BaSr2Ca [Fm-3m], (100) surface, ending in half a plane of Sr over BaCa / r2SCAN / azimuthally averaged tensile surface stress: 0.3 N/m
tetragonal Hf3Ni4Bi4 [I-42m], H interstitial (H_i), at the defect's most favorable μ limit / r2SCAN with HSE06 band edges / E_f(q = +1, EF = E_VBM): 0.84 eV / E_f(q = 0, EF = E_VBM): 1.39 eV / E_f(q = -1, EF = E_VBM): 2.37 eV